Simulation summary

DFT-r2SCAN gives C28H32N2Si2 (P-1, triclinic) a r²SCAN energy gap without spin-orbit interaction of 2.53 eV.

DFT-r2SCAN gives Al1 Bi1 Ga2 O6 (C2/c, monoclinic) a r²SCAN energy gap without spin-orbit interaction of 3.47 eV.

DFT-r2SCAN predicts that Ac1 La1 O8 Pa2 (I-4m2, tetragonal) has a r²SCAN energy gap without spin-orbit interaction of 3.05 eV.

DFT-r2SCAN predicts that Ag1 Cd2 Ga1 Se4 (I-42m, tetragonal) has a r²SCAN energy gap without spin-orbit interaction of 0.92 eV. Experiment gives Ag1 Cd2 Ga1 Se4 (phase not stated) a band gap of 1.74 eV (77 K, approximate value).

DFT-r2SCAN predicts that C3H3Br2Cu2N3 (P6_3mc, hexagonal) has a r²SCAN energy gap without spin-orbit interaction of 0.93 eV.

DFT-r2SCAN gives LaAg5S4 (C2/m) a r²SCAN energy gap without spin-orbit interaction of 0.54 eV.

DFT-r2SCAN predicts that Al2 Ca1 Cl8 (I4_1/acd, tetragonal) has a r²SCAN energy gap without spin-orbit interaction of 6.26 eV.

DFT-r2SCAN gives Mg(NH3)2Cl2 (diamminemagnesium chloride) (C2/m, monoclinic) a r²SCAN energy gap without spin-orbit interaction of 5.57 eV.

DFT-r2SCAN predicts that RaPtH6 (R-3m) has a r²SCAN energy gap without spin-orbit interaction of 3.63 eV.

DFT-r2SCAN predicts that TlScI4 (C2/m) has a r²SCAN energy gap without spin-orbit interaction of 1.36 eV.

DFT-r2SCAN gives Cl10 Mg1 O6 P4 (P-1, triclinic) a r²SCAN energy gap without spin-orbit interaction of 4.36 eV.

DFT-r2SCAN predicts that La2ThPN5 (I4/mcm) has a r²SCAN energy gap without spin-orbit interaction of 1.52 eV.